DFT results

1. Nb2W3Mo2 (R-3m): DFT-r2SCAN distance between the nearest niobium and molybdenum atoms 2.74 Å, distance between the nearest tungsten and molybdenum atoms 2.74 Å
2. CsRb₂SbSe₄ (I4̄): r²SCAN+rVV10 distance between the nearest antimony and selenium atoms 2.48 Å, distance between the nearest rubidium and selenium atoms 3.31 Å, distance between the nearest cesium and selenium atoms 3.51 Å
3. WCr5 (Cmmm): DFT-r2SCAN minimum Cr–Cr interatomic distance 2.55 Å, distance between the nearest tungsten and chromium atoms 2.58 Å
4. MnIrGa (P6̄2m): DFT-r2SCAN distance between the nearest iridium and gallium atoms 2.54 Å, distance between the nearest manganese and iridium atoms 2.68 Å
5. Ba2BiAlS5 (Pnma): r²SCAN+rVV10 distance between the nearest aluminum and sulfur atoms 2.19 Å, distance between the nearest bismuth and sulfur atoms 2.54 Å, distance between the nearest barium and sulfur atoms 3.24 Å
6. La4GeBiTe2 (P2/m): r²SCAN+rVV10 distance between the nearest lanthanum and germanium atoms 3.10 Å, distance between the nearest lanthanum and bismuth atoms 3.22 Å, distance between the nearest lanthanum and tellurium atoms 3.25 Å
7. Zr8Sn2C3N3 (P-3m1): DFT-r2SCAN distance between the nearest zirconium and carbon atoms 2.25 Å, distance between the nearest zirconium and nitrogen atoms 2.28 Å, distance between the nearest zirconium and tin atoms 3.08 Å
8. Cs₂LaBiSe₄ (P2/m): r²SCAN+rVV10 distance between the nearest bismuth and selenium atoms 2.98 Å, distance between the nearest lanthanum and selenium atoms 3.02 Å, distance between the nearest cesium and selenium atoms 3.57 Å